DFT results

crystal  space group  case  functional  remark  result
monoclinic HfO2  P21/c  interstitial Hf, net spin 1 μB at charge +1 and 0 μB at charge 0, in a metastable form at charge +1  HSE06  the host also self-traps holes; such values missed their lab check  emission bandwidth at 0 K for hole capture by a center of charge 0 0.43 eV
wurtzite GaN  -  germanium–hydrogen defect pair (Ge<sub>Ga</sub>–H<sub>i</sub>), total magnetic moment 1 μB for q = +1 and 0 μB for q = 0, metastable configuration at q = 0  HSE06  one charge is never the lowest (negative U); the pair isn't bound at some charges; such values missed their lab check  emission bandwidth at 0 K for hole capture by a center of charge 0 0.45 eV
β-N<sub>4</sub>Si<sub>3</sub>  -  sulfur at the nitrogen position (SN), N site with 3 Si ligands, mean bond length 1.74 Å, net spin moment 0 μB when the charge is -1 and 1 μB when it is -2, metastable geometry at charge -1  r²SCAN  it has rearranged away from the named sites; one charge is never the lowest (negative U); such values missed their lab check  emission bandwidth at 0 K for hole capture by a center of charge -2 0.47 eV
4H-CSi  -  boron interstitial (B<sub>i</sub>), total magnetization (μB): 1 for q = 0, 0 for q = -1  DD-r²SCAN  one charge is never the lowest (negative U); such values missed their lab check  emission bandwidth at 0 K for hole capture by a center of charge -1 0.40 eV